First-principles data

Y4As2PS (No. 10); DFT-r2SCAN; band centre from the Fermi level (filled shells, P 3p): -3.16 eV; electrons per atom (filled shells, S 3p): 4.7; band centre from the Fermi level (filled shells, S 3p): -5.04 eV
ScHf2Fe4Ge4 (Immm); DFT-r2SCAN; mean Bader basin volume (Sc): 11.4 Å³; mean Bader basin volume (Hf): 14.2 Å³; mean Bader basin volume (Fe): 13.3 Å³; mean Bader basin volume (Ge): 19.3 Å³